formula  symmetry  system  theory  remark  result
Hg2STe  P3m1  -  PBEsol0+SOC  -  calculated smallest direct gap 0.549 eV
Cu2YLaO2Te2  #99  -  B1WC  -  volume 19 Å³/atom
NbAg2Cu  P4/mmm  -  PBEsol+SOC  doubtful: a missing or small moment may come from starting with too little spin, or none  net moment 0.0 μB/atom
SrSiSO6  #149  -  DFT (PBEsol)  doubtful  hole mass (harmonic mean over directions) 4.652 m_e
Sc3PdAg2 intermetallic  #123  -  PBEsol+DMFT  -  largest lasting moment of a d shell in the paramagnet 0.008 μB; largest instantaneous moment of a d shell 0.737 μB; mass enhancement of the quasiparticles 1.002
lanthanum palladium phosphide (LaPdP)  #194  -  r2SCAN meta-GGA  -  density of states within about 0.2 eV of the Fermi level 0.238 states/eV per atom
VNi intermetallic  #123  -  optB86b-vdW  -  density of states within about 0.2 eV of the Fermi level 0.961 states/eV per atom; mean Fermi velocity 3.497 10⁵ m/s; shear modulus (Hill average) 88.74 GPa; Young's modulus (Hill average) 234.2 GPa; elastic constant C11 403.1 GPa; elastic constant C12 85.53 GPa
LaPt4Zn intermetallic  #65  -  DFT (PBEsol)  -  density of states within about 0.2 eV of the Fermi level 0.418 states/eV per atom; shear modulus (Hill average) 61.90 GPa; Young's modulus (Hill average) 166.2 GPa; Poisson's ratio (Hill average) 0.343; longitudinal speed of sound in a polycrystal 4.121 km/s; transverse speed of sound in a polycrystal 2.016 km/s
TiGa2 intermetallic  #65  -  r2SCAN meta-GGA  doubtful: the cells may differ in a second way, such as a distortion that only some of them made, so their differences needn't come from the stated change  volume 16 Å³/atom
InNbCu4 intermetallic  #216  -  HISS  -  lowest optical phonon at the zone centre (negative if imaginary) 54.79 cm⁻¹
MgSc2Hf intermetallic  #65  -  DFT (PBEsol)  doubtful: it relaxed to a cell whose proportions differ from the given one's by over 8%  density of states within about 0.4 eV of the Fermi level 1.079 states/eV per atom
cesium magnesium antimonide (CsMgSb)  #129  -  DFT (PBEsol)  -  volume 35 Å³/atom
Rh2PtNiAl4  R-3m  -  PET-OMat-S (machine-learned potential)  -  lowest optical phonon at the zone centre (negative if imaginary) 92.94 cm⁻¹
ordered YSe0.5S0.5  #160  -  HISS  -  calculated band gap 0.0 eV
Ca2Au3Ga intermetallic  #25  fixed Ba2Au3Ga cell  DFT (PBEsol)  without LO-TO splitting  top optical phonon 159 cm-1
barium cadmium fluoride (Ba2CdF6)  #71  -  r2SCAN meta-GGA  without LO-TO splitting  top optical phonon 350 cm-1